{"compound": "Ca5Si2Sb", "space_group": "I4/mcm", "method": "DFT (r2SCAN)", "remark": "the magnetic order is undecided", "net magnetic moment μ [Bohr magnetons per atom]": 0.1}